Simulation summary

- Ti$_{5}$MnPt$_{6}$(0 0 1) slab (space group Immm), d$_{slab}$ = 11.8 Å: SevenNet-0 (machine-learned potential) surface energy per unit area 1.4 J/m²
- Na$_{2}$MgCoF$_{6}$ (space group R3): MACE-MPA-0 (machine-learned potential) elastic modulus C$_{44}$ 35.04 GPa, maximum zone-centre phonon frequency ω$_{max}$ of the modelled cell 464.6 1/cm, Poisson's ratio (Voigt–Reuss–Hill average) 0.290, longitudinal sound velocity v$_{l}$ (polycrystalline) 5.768 km/s, polycrystalline transverse sound velocity 3.135 km/s, elastic-constant Debye temperature T$_{D}$ 450.3 K
- HgZn4STe4 (space group R3m), (11-20) surface, 6.4 Å film: HISS+SOC EA 3.4 eV
- ScTaO$_{4}$ (scandium tantalate) (space group Pmn2$_{1}$), (1 0 0) surface plane, d$_{slab}$ = 7.8 Å: HISS+SOC (remark: doubtful: it includes the strain energy of another functional's geometry) surface energy per unit area 0.6 J/m²
- Fe$_{2}$Ni$_{5}$(0 0 1) slab (space group C2/c), d$_{slab}$ = 12.7 Å: HSE06 hybrid DFT electronic density of states near the Fermi level (within about 0.2 eV) 0.199 states/eV per atom, spin polarization near the Fermi level 8.03 %, highest spin moment of any atom 3.392 Bohr magnetons
- HfTi$_{2}$SiO$_{8}$ (space group P2), F$_{\mathrm{O}}$ (next to 1 Si), 1-in-16 replacement: r2SCAN meta-GGA calculated widest DOS gap near the Fermi level E$_{F}$ 2.960 eV, calculated occupied-unoccupied gap 0.000 eV
- In$_{2}$S$_{3}$ (indium sulfide) (space group R$\bar{3}$c), Te$_{\mathrm{S}}$, 1-in-24 replacement: HSE06 hybrid DFT calculated widest DOS gap near the Fermi level E$_{F}$ 1.147 eV, calculated occupied-unoccupied gap 1.147 eV [experimental value: undoped In2S3 (β, I41/amd): band gap = 2.1 eV (indirect)]
- Mg$_{2}$ScTaO$_{6}$ (space group R3), Ti$_{\mathrm{Sc}}$, 1-in-4 replacement: r2SCAN meta-GGA (remark: doubtful) energy of substitution 2.1 eV
- InAl$_{3}$PAs$_{3}$ (space group Pmm2): HSE06 hybrid DFT calculated widest DOS gap near the Fermi level E$_{F}$ 1.894 eV, calculated occupied-unoccupied gap 1.894 eV
- ZrPtGa (space group P$\bar{6}$2m): DFT-LDA electronic density of states near the Fermi level (within about 0.4 eV) 0.365 states/eV per atom
- TeAsI (space group P21/m): r2SCAN+D3(BJ) calculated band gap 1.0 eV
- BeZnTe2 (space group Cm): DFT (PBEsol) atomic volume 25 A^3/atom
- LaZr$_{2}$NiN$_{4}$ (space group Cmcm), Zn$_{\mathrm{Ni}}$, 1-in-4 replacement: PBEsol+DMFT highest long-lived on-site d-electron moment in the paramagnetic (PM) phase 0.678 Bohr magnetons, largest equal-time local magnetic moment of any d shell 1.138 Bohr magnetons
- HfZrS$_{4}$ (space group C2/m), freestanding sheet, 2-layer: rev-vdW-DF2 VBM depth below vacuum 6.6 eV
- Ti$_{2}$In$_{2}$N(10$\bar{1}$1) slab (space group R$\bar{3}$m), d$_{slab}$ = 8.1 Å: DFT (PBEsol) electronic density of states near the Fermi level (within about 0.2 eV) 0.725 states/eV per atom
- MgCd$_{5}$HgTe$_{7}$ (space group P1), As$_{\mathrm{Te}}$ (site 5 of 7), 1-in-14 replacement: DFT (PBEsol) calculated widest DOS gap near the Fermi level E$_{F}$ 0.560 eV, calculated occupied-unoccupied gap 0.000 eV
- Y$_{4}$SeS$_{7}$ (space group P1): DFT (PBEsol) electron effective mass m* 0.39 m_e
- Zr$_{2}$PdH$_{2}$, thin (100)-oriented layer, ca. 8 Å thick, outermost hydrogen exchanged for fluorine: DFT (PBEsol) electronic density of states near the Fermi level (within about 0.2 eV) 0.724 states/eV per atom
- CoAu3Al6 (space group P3m1), (11-20) surface, 8.5 Å film: HSE06 hybrid DFT electronic density of states near the Fermi level (within about 0.2 eV) 0.234 states/eV per atom
- HgZn5S6 (space group P3m1), Cl substituting for S (site 5 of 6), 1 in 24: r2SCAN+D3(BJ)-ATM (remark: doubtful: the moment doesn't fit the electron count, so bands are partly filled on this k-mesh) total magnetic moment per cell 0.555 Bohr magnetons, highest spin moment of any atom 0.029 Bohr magnetons
- FeCu$_{2}$Al$_{4}$ (space group I4/mmm): HSE06 hybrid DFT electronic density of states near the Fermi level (within about 0.4 eV) 0.345 states/eV per atom
- YPt$_{2}$Ge (space group P6$_{3}$/mmc), Ge$_{\mathrm{Y}}^{×}$, 32-site supercell: r2SCAN meta-GGA electronic density of states near the Fermi level (within about 0.4 eV) 0.372 states/eV per atom
- Y$_{5}$Te (space group P4/mmm), P$_{\mathrm{Te}}$, 1-in-4 replacement: optB88-vdW electronic density of states near the Fermi level (within about 0.4 eV) 1.373 states/eV per atom
- InGaAl₃As₅ (space group Cm): DFT (PBEsol) enthalpy of formation -0.4 eV per atom